DFT results

Formula & Symmetry & Method & Remark & Formation energy [eV/atom] \\
\hline
BaCu2HfS4 & I222 & BLYP & doubtful: it includes the strain energy of another functional's geometry & -1.25 \\
BaSrSe2O6 & R-3 & DFT (PBEsol) & - & -1.89 \\
YCu₅ & F4̄3m & optB86b-vdW & - & -0.19 \\
Cs3Au2Cl & Immm & DFT-LDA & - & -0.79 \\
ordered Al₀.₅Ga₁.₅Se₂Te & Cm & DFT (PBEsol) & - & -0.49 \\
ordered ZnS₀.₂₅Se₀.₂₅Te₀.₅ & P3m1 & r2SCAN meta-GGA & - & -0.69 \\
Zn₅InGe & P4/mmm & DFT (PBEsol) & - & 0.14 \\
LuMg5Pd3Zn3 & Imm2 & HSE06 hybrid DFT & - & -0.50 \\
LaMg₆In₂ & P4/mmm & HSE06 hybrid DFT & - & -0.22 \\
SnSiGe₃O₉ & C2 & MACE-MPA-0 (machine-learned potential) & - & -1.93 \\
TiPt₂Al & Fm3̄m & mBEEF & - & -1.11 \\
HfV2In4 & I4/mmm & PET-OMAD-S (machine-learned potential) & - & 0.10 \\